Simulation summary

We ran HSE06 at r2SCAN's lattice on Si-site P (PSi) in 3C-carborundum in F-43m (3C polytype, charge +1, Td symmetry, atom: the defect's P, with 4 C as neighbours) and found that its single-atom (Einstein) wavenumber (stiffest axis, with all other atoms held) is 525 cm-1.
When a defect pair of substitutional Ge and an interstitial Cl atom (Ge_{Si}–Cl_{i}) in Si (elemental silicon) (charge +1, C1 symmetry, atom: the defect's Cl, with 2 Si as neighbours) is calculated with r²SCAN (remark: may depend on the cell's size and k-points), the single-atom (Einstein) wavenumber (stiffest axis, with all other atoms held) is 408 cm-1, the single-atom (Einstein) wavenumber (middle axis, with all other atoms held) is 230 cm-1 and the single-atom (Einstein) wavenumber (softest axis, with all other atoms held) is 85 cm-1.
When S on O's site in monoclinic HfO2 in P21/c (charge 0, at a 3-fold site of O, C1 symmetry, atom: the defect's S, with 3 Hf and 5 O as neighbours) is calculated with r²SCAN, the single-atom (Einstein) wavenumber (stiffest axis, with all other atoms held) is 522 cm-1, the single-atom (Einstein) wavenumber (middle axis, with all other atoms held) is 330 cm-1 and the single-atom (Einstein) wavenumber (softest axis, with all other atoms held) is 234 cm-1.
When a defect pair of Si-site Ga and O-site N (GaSi–NO) in α-quartz silicon(IV) oxide in P3221 (charge 0, C1 symmetry, atom: the defect's N, with 1 Si and 1 Ga as neighbours) is calculated with RPBE at r2SCAN's lattice, the single-atom (Einstein) wavenumber (stiffest axis, with all other atoms held) is 741 cm-1.
We ran r²SCAN on a defect pair of Si-site B and N-site C (BSi–CN) in beta-trisilicon tetranitride (charge +2, C1 symmetry, atom: the defect's B, with 3 N as neighbours) and found that its single-atom (Einstein) wavenumber (stiffest axis, with all other atoms held) is 992 cm-1, its single-atom (Einstein) wavenumber (middle axis, with all other atoms held) is 910 cm-1 and its single-atom (Einstein) wavenumber (softest axis, with all other atoms held) is 593 cm-1.